Calculated properties

[DFT-r2SCAN] AlLi3S6Sc2 (C2/m): Sc 3d orbital occupancy per atom = 1.6, Al 3p orbital occupancy per atom = 1.7, S 3p orbital occupancy per atom = 5.0, barycentre of the filled part of the S 3p band referenced to the valence band edge Ev = -2.14 eV
[DFT-r2SCAN] GaIMgO6 (P-31c): O 2p orbital occupancy per atom = 5.0, barycentre of the filled part of the O 2p band referenced to the valence band edge Ev = -2.38 eV
[r2SCAN+rVV10] Bi2CLa2Y2 (I4/mmm): La 5d orbital occupancy per atom = 2.1, La 4f orbital occupancy per atom = 0.2, mean energy of the filled lanthanum 4f states measured from the Fermi level = -1.83 eV, Y 4d orbital occupancy per atom = 2.0, C 2p orbital occupancy per atom = 3.2, mean energy of the filled carbon 2p states measured from the Fermi level = -2.37 eV
[r2SCAN+rVV10] Ra2CdAs2 (Cmc21): Cd 4d orbital occupancy per atom = 10, barycentre of the filled part of the Cd 4d band referenced to the valence band edge Ev = -8.53 eV, As 4s orbital occupancy per atom = 1.8, barycentre of the filled part of the As 4s band referenced to the valence band edge Ev = -9.49 eV, As 4p orbital occupancy per atom = 4.8, barycentre of the filled part of the As 4p band referenced to the valence band edge Ev = -1.32 eV
[DFT-r2SCAN] Cu2La2Ru (C2/m): Cu 3d orbital occupancy per atom = 9.7, mean energy of the filled copper 3d states measured from the Fermi level = -3.08 eV
[DFT-r2SCAN] YRh5As2 (Immm): As 4p orbital occupancy per atom = 3.4, mean energy of the filled arsenic 4p states measured from the Fermi level = -5.08 eV
[DFT-r2SCAN] Zn(H2PO2)2·H2O (P2_1/c): Zn 3d orbital occupancy per atom = 10, barycentre of the filled part of the Zn 3d band referenced to the valence band edge Ev = -3.50 eV, H 1s orbital occupancy per atom = 0.8, barycentre of the filled part of the H 1s band referenced to the valence band edge Ev = -4.52 eV, P 3p orbital occupancy per atom = 1.9, barycentre of the filled part of the P 3p band referenced to the valence band edge Ev = -5.07 eV
[DFT-r2SCAN] Ba3Cl2O5Tm2 (I4/mmm): Ba 5p orbital occupancy per atom = 5.9, barycentre of the filled part of the Ba 5p band referenced to the valence band edge Ev = -11.11 eV, Tm 5d orbital occupancy per atom = 1.4, barycentre of the filled part of the Tm 5d band referenced to the valence band edge Ev = -1.93 eV, O 2p orbital occupancy per atom = 5.1, barycentre of the filled part of the O 2p band referenced to the valence band edge Ev = -1.23 eV
[r2SCAN+rVV10] CH8BLiN2O (C2/c): N 2p orbital occupancy per atom = 4.2, barycentre of the filled part of the N 2p band referenced to the valence band edge Ev = -4.63 eV, H 1s orbital occupancy per atom = 0.8, barycentre of the filled part of the H 1s band referenced to the valence band edge Ev = -3.82 eV
[DFT-r2SCAN] CNSnZr3 (P-3m1): C 2p orbital occupancy per atom = 3.3, mean energy of the filled carbon 2p states measured from the Fermi level = -3.30 eV, N 2p orbital occupancy per atom = 4.1, mean energy of the filled nitrogen 2p states measured from the Fermi level = -5.19 eV
[DFT-r2SCAN] Ba2SrZn3 (P4/mmm): Ba 5p orbital occupancy per atom = 6.0, mean energy of the filled barium 5p states measured from the Fermi level = -14.05 eV, Zn 3d orbital occupancy per atom = 10, mean energy of the filled zinc 3d states measured from the Fermi level = -7.21 eV
[DFT-r2SCAN] KAgBiF5 (C2/c): K 3p orbital occupancy per atom = 6.0, barycentre of the filled part of the K 3p band referenced to the valence band edge Ev = -11.73 eV, Ag 4d orbital occupancy per atom = 9.9, barycentre of the filled part of the Ag 4d band referenced to the valence band edge Ev = -0.90 eV, Bi 6s orbital occupancy per atom = 1.9, barycentre of the filled part of the Bi 6s band referenced to the valence band edge Ev = -8.02 eV
[DFT-r2SCAN] AuCu2Rh (P4/mmm): Rh 4d orbital occupancy per atom = 8.5, mean energy of the filled rhodium 4d states measured from the Fermi level = -2.14 eV, Cu 3d orbital occupancy per atom = 9.7, mean energy of the filled copper 3d states measured from the Fermi level = -2.48 eV, Au 5d orbital occupancy per atom = 9.7, mean energy of the filled gold 5d states measured from the Fermi level = -4.63 eV
[DFT-r2SCAN] Mn6Ni16Si7 (Fm-3m): Mn 3d orbital occupancy per atom = 5.5, mean energy of the filled manganese 3d states measured from the Fermi level = -3.11 eV, Ni 3d orbital occupancy per atom = 8.9, mean energy of the filled nickel 3d states measured from the Fermi level = -2.31 eV, Si 3p orbital occupancy per atom = 3.3, mean energy of the filled silicon 3p states measured from the Fermi level = -4.65 eV
[DFT-r2SCAN] Au2Ca3Ge4 (C2/m): Au 5d orbital occupancy per atom = 9.7, mean energy of the filled gold 5d states measured from the Fermi level = -5.23 eV, Ge 4s orbital occupancy per atom = 1.5, mean energy of the filled germanium 4s states measured from the Fermi level = -8.78 eV, Ge 4p orbital occupancy per atom = 3.4, mean energy of the filled germanium 4p states measured from the Fermi level = -2.91 eV
[r2SCAN+U+rVV10] WTeBr9 (P21/m): W 5d orbital occupancy per atom = 4.3, Te 5s orbital occupancy per atom = 1.9, barycentre of the filled part of the Te 5s band referenced to the valence band edge Ev = -11.52 eV, Te 5p orbital occupancy per atom = 2.9, Br 4p orbital occupancy per atom = 5.2, barycentre of the filled part of the Br 4p band referenced to the valence band edge Ev = -2.22 eV